compound & method & remark & result \\
\hline
Ta$_2$N(11$\bar{2}$$\bar{1}$)/Cr$_2$AlC(0001) junction & r²SCAN+rVV10 & - & W$_{sep}$ 4.89 J/m²; shortest film–substrate distance 2.16 angstrom; contact potential V$_c$ -0.364 eV \\
VH$_2$(111)/Zn$_2$V$_2$O$_7$(021) & r²SCAN+rVV10 with HSE06 band edges & this method failed a lab check: a barrier's change between two metals on one substrate & Schottky barrier to the conduction band 0.329 eV; Schottky barrier to the valence band 3.12 eV \\
Pm-3m YMg(110) on P-3m1 TiTe2(0001) & r²SCAN+rVV10 & - & W$_{sep}$ 1.59 J/m²; shortest film–substrate distance 2.78 angstrom; contact potential V$_c$ -1.29 eV \\
cubic ZnS(110)/BiFeO$_3$(11$\bar{2}$0) junction & r²SCAN+rVV10 & - & W$_{sep}$ 1.06 J/m²; shortest film–substrate distance 1.95 angstrom; interfacial dipole energy 1.29 eV \\